Simulation summary

| crystal | system | method | remark | result |
|---|---|---|---|---|
| fluorine-passivated Si(100)-2×1 surface with a single F on every dimer atom | Xe atom (no bond to the surface) of reacted XeF2 (split into Xe (with no bond to the surface) and 2 × F (on Si)), coverage 0.85 per nm² | PBEsol ΔSCF on r²SCAN+rVV10 geometries | not checked against measurements; other products may be lower | Xe 3d5/2 core-level shift with respect to Xe bound to 2 F atoms in gaseous XeF2 -3.95 eV |
| bare, unpassivated amorphous InGaZnO4 | Xe atom (bonded to Zn of the surface) of reacted XeF2 (split into Xe (on Zn) and 2 × F (on Ga)), coverage 0.86 per nm² | r²SCAN ΔSCF on r²SCAN+rVV10 geometries | not checked against measurements; one small patch, and a learned potential made the glass; other products may be lower | Xe 3d5/2 core-level shift with respect to Xe bound to 2 F atoms in gaseous XeF2 -2.95 eV; Xe 3d5/2 CLS in the initial-state approximation, relative to Xe bonded to 2 F in an isolated XeF2 molecule -1.69 eV; final-state relaxation contribution to the Xe 3d5/2 chemical shift from xenon bonded to 2 fluorine atoms in the free XeF2 molecule -1.26 eV |
| clean C54 TiSi2(001) surface | Xe atom (bonded to Ti of the surface) of reacted XeF2 (split into Xe (on Ti) and 2 × F (on Ti)), coverage 0.64 per nm² | RPBE ΔSCF on r²SCAN+rVV10 geometries | not checked against measurements; the thin slab distorts; the surface is metastable, as it has a lower form; other products may be lower | Xe 3d5/2 CLS relative to Xe coordinated to 2 F in an isolated XeF2 molecule, with the pre-adsorption surface work function added -4.74 eV |
| bare Rh(111) | Xe atom (bonded to Rh of the surface) of reacted XeF2 (split into Xe (on Rh) and 2 × F (on Rh)), coverage 1.01 per nm² | PBEsol ΔSCF on r²SCAN+rVV10 geometries | not checked against measurements; other products may be lower | Xe 3d5/2 CLS relative to Xe coordinated to 2 F in an isolated XeF2 molecule, with the pre-adsorption surface work function added -4.48 eV |
| Ir(111) with a quarter monolayer of O adsorbed at fcc hollows in a (2×2) pattern | Xe atom (bonded to Ir of the surface) of reacted XeF2 (split into Xe (on Ir) and 2 × F (on Ir)), coverage 0.98 per nm² | r²SCAN ΔSCF on r²SCAN+rVV10 geometries | not checked against measurements; other products may be lower | Xe 3d5/2 CLS relative to Xe coordinated to 2 F in an isolated XeF2 molecule, with the pre-adsorption surface work function added -4.60 eV; initial-state Xe 3d5/2 CLS vs Xe bonded to 2 F in XeF2(g), after adding Φ of the adsorbate-free surface -2.14 eV; final-state (FS) term of the Xe 3d5/2 CLS (ref. Xe bound to 2 F in XeF2 gas, adsorbate-free surface WF added) -2.46 eV |
| hydroxylated (-111) surface of monoclinic HfO2 with 2.3 terminal and 2.3 bridging OH groups per nm² | Xe atom (bonded to Hf of the surface) of reacted XeF2 (split into Xe (on Hf) and 2 × F (on Hf)), coverage 0.76 per nm² | HSE06 ΔSCF on r²SCAN+rVV10 geometries | not checked against measurements; other products may be lower | Xe 3d5/2 core-level shift with respect to Xe bound to 2 F atoms in gaseous XeF2 -4.17 eV |
| clean, distorted cubic TaN(100) surface | Xe atom (bonded to Ta of the surface) of reacted XeF2 (split into Xe (on Ta) and 2 × F (on Ta)), coverage 0.65 per nm² | r²SCAN ΔSCF on r²SCAN+rVV10 geometries | not checked against measurements; the thin slab distorts; the surface is metastable, as it has a lower form; the slab is probably too thin, so it may be 0.4 eV off; other products may be lower | Xe 3d5/2 CLS relative to Xe coordinated to 2 F in an isolated XeF2 molecule, with the pre-adsorption surface work function added -4.90 eV; initial-state Xe 3d5/2 CLS vs Xe bonded to 2 F in XeF2(g), after adding Φ of the adsorbate-free surface -2.84 eV; final-state (FS) term of the Xe 3d5/2 CLS (ref. Xe bound to 2 F in XeF2 gas, adsorbate-free surface WF added) -2.06 eV |